DFT results

| formula | space group | system | functional | remark | result |
|---|---|---|---|---|---|
| ZrO2 | Pca21 | Ce on Zr's site | r2SCAN with HSE06 band edges | further charges may be stable | unpaired electrons (charge 0) 0.00; unpaired electrons (charge -1) 1 |
| Sr4Ir0.25Pd0.75O6 | R-3c, #167 | configurationally random alloy | DFT (r2SCAN) | - | mean nearest neighbour distances (Ir–O) 2.06 Å; mean nearest neighbour distances (Pd–O) 2.06 Å |
| Zr2Co2In | P4/mbm, #127 | (201) facet, Co termination above Zr | DFT (r2SCAN) | - | work function 4.0 eV |
| CsNaTiO3 | Cmcm, #63 | O-site N (NO), Wyckoff position 8e (0.29, 0, 0), at the chemical potential limit most favorable to the defect | r2SCAN with HSE06 band edges | - | formation energy with Fermi level in mid gap 1.75 eV |